DFT results

compound  space group  case  method  outward relaxation perpendicular to the vicinal surface relative to the bulk-terminated position [angstrom]  average relative bond-length change Δd/d_bulk [%]
TiN  Fm-3m  open step edge running parallel to [11-2] on N-terminated (111) terraces, unreconstructed, one layer high, from the vicinal (243) surface with terraces 8.9 Å wide, second lowest-energy edge termination in PBEsol at midway chemical potentials, whose least coordinated atom is N with 2 neighbours, stoichiometric, for the N atom with 2 neighbours within 2.53 Å  PBEsol  -0.20  -14.9